Chromium impurity atoms dissolved in Ni2Si (space group Pnma) (chemical potentials bounded by the elemental phases or spontaneous vacancy formation, competing compounds not considered) was studied in RPBE on r2SCAN geometries (remark: the same calculation in r2SCAN missed its lab check), where its Q (V_Ni mechanism, equilibrium, Ni-rich, from the most stable site) equals 2.87 eV and its Si-rich equilibrium activation enthalpy of diffusion via V_Ni, with its most stable site as the zero of energy equals 1.63 eV.